At the r2SCAN+rVV10 level, GeCl4 adsorbed on a-HfO₂ with an OH site density of 6.7 sites/nm² (1.19 nm² cell) (remark: one patch of a glass that a learned potential made) shows a change in the cell's dipole moment on adsorption (positive if its positive end points outward) of -0.87 e Å, a zero-point correction to the adsorption energy of 0.06 eV and a harmonic entropy of adsorption (250 °C, 1 bar) of -188 J/(mol K).
At the r2SCAN+rVV10 level, H2 adsorbed on a full inhibitor layer of aniline (bound by aniline → C6H6N* + H*; 1.4 per nm²) on dried a-SiO₂ with strained, exposed Si sites and 1.4 free OH/nm² (1.45 nm² cell) (remark: one patch of a glass that a learned potential made; the slab has a lower form) shows a change in the cell's dipole moment on adsorption (positive if its positive end points outward) of 0.00 e Å, a zero-point correction to the adsorption energy of 0.06 eV and a harmonic entropy of adsorption (250 °C, 1 bar) of -78 J/(mol K).
At the r2SCAN+rVV10 level, H2 adsorbed on a full inhibitor layer of trimethoxy(phenyl)silane (bound by SiPh(OMe)3 → SiC8H11O2* + CH3O*; 1.1 per nm²) on clean TiN(100) surface (1.78 nm² cell) shows a change in the cell's dipole moment on adsorption (positive if its positive end points outward) of 0.04 e Å, a change in work function on adsorption of -0.04 eV, a zero-point correction to the adsorption energy of 0.12 eV and a harmonic entropy of adsorption (250 °C, 1 bar) of -106 J/(mol K).
At the r2SCAN+rVV10 level, H2O adsorbed on a full inhibitor layer of pyridine (bound by pyridine → C5H4N* + ½ H2; 4.2 per nm²) on clean platinum (111) surface (1.67 nm² cell) shows a change in the cell's dipole moment on adsorption (positive if its positive end points outward) of -0.36 e Å, a change in work function on adsorption of 0.39 eV, a zero-point correction to the adsorption energy of 0.06 eV and a harmonic entropy of adsorption (250 °C, 1 bar) of -115 J/(mol K).
According to r2SCAN+rVV10, H2 adsorbed on wurtzite CoO(0001) with 5.7 bridging OH per nm² (a model of cobalt's native oxide), carrying the product of Mo(CO)6 → Mo(CO)5* + CO (1.40 nm² cell) has a change in the cell's dipole moment on adsorption (positive if its positive end points outward) of -0.01 e Å, a zero-point correction to the adsorption energy of 0.06 eV and a harmonic entropy of adsorption (250 °C, 1 bar) of -79 J/(mol K).
According to r2SCAN+rVV10, H2 adsorbed on a full inhibitor layer of N,N-dimethylaniline (bound by PhNMe2 → C8H10N* + ½ H2; 1.9 per nm²) on clean ruthenium (0001) surface (1.57 nm² cell) has a change in the cell's dipole moment on adsorption (positive if its positive end points outward) of -0.01 e Å, a change in work function on adsorption of 0.02 eV, a zero-point correction to the adsorption energy of 0.08 eV and a harmonic entropy of adsorption (250 °C, 1 bar) of -97 J/(mol K).
According to r2SCAN+rVV10, MoCl5 adsorbed on amorphous Al₂O₃ surface with 7.2 F atoms per nm² (1.11 nm² cell) (remark: includes a rearrangement of the surface; one patch of a glass that a learned potential made; the adsorbed molecule has a nearly broken bond; the slab has a lower form) has a change in the cell's dipole moment on adsorption (positive if its positive end points outward) of 0.05 e Å, a zero-point correction to the adsorption energy of 0.03 eV and a harmonic entropy of adsorption (250 °C, 1 bar) of -188 J/(mol K).
According to r2SCAN+rVV10, tricarbonyl(2,3-dimethylbutadiene)ruthenium adsorbed on (0001) face of beta-Si₃N₄ with a mixed termination of 6.0 Cl and 6.0 NH per square nanometre (1.50 nm² cell) has a change in the cell's dipole moment on adsorption (positive if its positive end points outward) of -0.05 e Å, a zero-point correction to the adsorption energy of 0.01 eV and a harmonic entropy of adsorption (250 °C, 1 bar) of -189 J/(mol K).
According to r2SCAN+rVV10, NH3 adsorbed on a full inhibitor layer of butanethiol (bound by BuSH → C4H9S* + ½ H2; 6.1 per nm²) on bare W(110) (1.48 nm² cell) (remark: includes a rearrangement of the surface) has a change in the cell's dipole moment on adsorption (positive if its positive end points outward) of 0.00 e Å, a change in work function on adsorption of 0.00 eV, a zero-point correction to the adsorption energy of 0.14 eV and a harmonic entropy of adsorption (250 °C, 1 bar) of -158 J/(mol K).
At the r2SCAN+rVV10 level, H2 adsorbed on amorphous MoO3 with 4.1 OH per nm² (a model of molybdenum's native oxide), carrying the product of O-H* + Ru(EtCp)(NC4H4) → O-Ru(EtCp)* + pyrrole (1.46 nm² cell) (remark: one patch of a glass that a learned potential made; the precursor's own reaction is doubtful) shows a change in the cell's dipole moment on adsorption (positive if its positive end points outward) of 0.00 e Å, a zero-point correction to the adsorption energy of 0.05 eV and a harmonic entropy of adsorption (250 °C, 1 bar) of -69 J/(mol K).
According to r2SCAN+rVV10, H2 adsorbed on Si(100)-(2×1), with one H on each dimer atom, carrying the product of Si-H* + MoO2Cl2 → Si-MoO2Cl* + HCl (with one of its O inserted into a bond of the surface) (1.18 nm² cell) (remark: the precursor's own reaction is doubtful) has a change in the cell's dipole moment on adsorption (positive if its positive end points outward) of 0.05 e Å, a zero-point correction to the adsorption energy of 0.16 eV and a harmonic entropy of adsorption (250 °C, 1 bar) of -126 J/(mol K).
At the r2SCAN+rVV10 level, H2 adsorbed on AlN(0001), with NH2 on three in four of the top Al atoms and NH3 on the rest, carrying the product of Mo(C6H6)2 → Mo(C6H6)* + C6H6 (1.00 nm² cell) (remark: the polar slab has an unscreened field; the precursor's own reaction is doubtful) shows a change in the cell's dipole moment on adsorption (positive if its positive end points outward) of 0.04 e Å, a zero-point correction to the adsorption energy of 0.02 eV and a harmonic entropy of adsorption (250 °C, 1 bar) of -44 J/(mol K).
According to r2SCAN+rVV10, Mo(C6H6)2 adsorbed on clean copper (111) surface (0.88 nm² cell) has a change in the cell's dipole moment on adsorption (positive if its positive end points outward) of 1.02 e Å, a change in work function on adsorption of -2.09 eV, a zero-point correction to the adsorption energy of 0.00 eV and a harmonic entropy of adsorption (250 °C, 1 bar) of -154 J/(mol K).